Simulation summary

CuSr2O4 (I4/mmm, No. 139), at 8 GPa by PBEsol+DMFT => calculated energy band gap 0.00 eV
rock-salt baria by DFT-r2SCAN => a-axis length 5.544 Å, ρ_calc 5.977 g cm⁻³, avg. NN distance rNN 2.772 Å, minimum first-shell coordination distance d_min of O 2.772 Å, first-shell O bond distance (max.) 2.772 Å [observed: a = 5.523 Å (face-centred cubic), density = 6.09 g/cm³ (halite, calculated from molar volume)]
Al5InAsSb5 (P3m1, No. 156), at 1.5 GPa by B1WC => calculated lowest direct bandgap 1.418 eV
AlGa3AsSb3 (Pmm2, No. 25), under biaxial strain of +2.4% in the (100) plane by SCAN0 (remark: doubtful) => calculated energy band gap 1.10 eV
Al2Ga2N3As (Pmm2, No. 25) by DFT-HSE06 => volume 13.2 Å³/atom
discandium trisulfide (Sc2S3) (R-3, No. 148), at 1 GPa by DFT-r2SCAN => ΔV/V0 -1.452 %
chalcopyrite silver aluminium diselenide by DFT-r2SCAN => single-crystal elastic constant C44 21.44 GPa, Poisson's ratio νH in the Hill approximation 0.365, longitudinal sound speed in the polycrystalline material 4.102 km s⁻¹, S-wave velocity of the polycrystalline material 1.893 km s⁻¹, Debye temperature derived from elastic moduli 218.4 K
AuNbTaHf (I4/mmm, No. 139) by DFT-PBEsol => bulk modulus B0 176 GPa